Computed values

amorphous ternary oxide containing gallium and zinc in a mole ratio of 1 to 5, O atom (bonded to 4 Zn; 2.88 Å from the defect) at an O vacancy holding two H (charge 0; as two H on metals; the missing O was bonded to 1 Ga and 3 Zn; nearest metals Ga at 1.8 Å, Zn at 2.0 Å, Zn at 2.7 Å, Zn at 2.8 Å and Zn at 3.1 Å)
functional: HSE06 on r²SCAN geometries
remark: such values missed their lab check; a learned potential made the glass
quadrupole coupling C_Q of ¹⁷O: -3.01 MHz